According to transition-state theory on r2SCAN+rVV10, the reaction Sn-O-H* + GaMe3 → Sn-O-GaMe2* + CH4 (next cycle's ligand exchange; following O-H* + SnCl4 → O-SnCl3* + HCl and then O-SnCl3* + H2O → O-SnCl2(OH)* + HCl and then O-SnCl2(OH)* + H2O → O-SnCl(OH)2* + HCl and then O-SnCl(OH)2* + H2O → O-Sn(OH)3* + HCl; the grafted Sn is bonded to one O and one OH of the surface) on α-cristobalite SiO2(101) with 4.9 single silanols per nm² (1.63 nm² cell) (remark: this method missed its lab check on barriers; the starting surface has a lower form) has a log10 of the barrier-crossing rate in s⁻¹ per vacant site from the gas phase at 200 °C and 1 Torr of 3.3, a log10 of the barrier-crossing rate in s⁻¹ per vacant site from the gas phase at 300 °C and 1 Torr of 2.9, a log10 of the barrier-crossing rate in s⁻¹ per vacant site from the gas phase at 400 °C and 1 Torr of 2.5, a log10(k/s⁻¹) from the adsorbed state at 100 °C of 3.3, a log10(k/s⁻¹) from the adsorbed state at 200 °C of 5.2 and a log10(k/s⁻¹) from the adsorbed state at 300 °C of 6.4.